Task: estimate the DFT (PBE) result for Cs₂ZnS₂O₆ (R-3m, No. 166) (remark: doubtful: it relaxed to a cell whose proportions differ from the given one's by over 8%).
Answer: hole mass (harmonic mean over directions) 6.143 m_e

Q: What does PBE+D3(BJ) give for MgCdZn₂O₄ (Amm2, No. 38)?
A: The hole mass (harmonic mean over directions) is 0.526 m_e and the energy of mixing from MgZnO2 and CdZnO2 in the Cmmm structure is 16.62 meV/atom.

Task: estimate the DFT (PBEsol) result for ScInN₂ (R3m, No. 160) (remark: doubtful).
Answer: hole mass (harmonic mean over directions) 0.942 m_e

Task: estimate the DFT (LDA) result for BiSbSe2Te (R3m).
Answer: hole mass (harmonic mean over directions) 0.295 m_e

Task: estimate the rSCAN result for KF (Fm-3m, No. 225) (remark: doubtful).
Answer: hole mass (harmonic mean over directions) 2.980 m_e

Task: estimate the PBE+D3 result for Na2AgCuI4 (P-42m).
Answer: hole mass (harmonic mean over directions) 1.141 m_e, shear modulus (Hill average) 3.05 GPa and Young's modulus (Hill average) 8.72 GPa

Q: What does DFT (PBEsol) give for YSc₂Al₂N₅ (Immm, No. 71)?
A: The hole mass (harmonic mean over directions) is 0.400 m_e.

Task: estimate the DFT (LDA) result for an isolated sheet of hexagonal GaS (3-layer).
Answer: hole mass (harmonic mean over directions) 5.372 m_e

Q: What does r2SCAN+D3(BJ) give for Cu₂SO₄ (Fddd, No. 70) (remark: doubtful)?
A: The hole mass (harmonic mean over directions) is 2.419 m_e.

Task: estimate the DFT (PBEsol) result for an isolated sheet of SnPtSSe₃ (Pm, No. 6) (2-layer).
Answer: hole mass (harmonic mean over directions) 0.416 m_e

Q: What does GFN1-xTB (tight binding) give for SnSi₂Ge₃C₆ (Cm, No. 8)?
A: The hole mass (harmonic mean over directions) is 0.978 m_e and the energy of mixing from SnSi5C6 and SnGe5C6 in the Cm structure is -65.17 meV/atom.

Task: estimate the DFT (LDA) result for Sb2Te3 (Pnma).
Answer: hole mass (harmonic mean over directions) 2.231 m_e
In experiments on Sb2Te3 (R-3m), the hole mass is 0.34 m_e (300 K).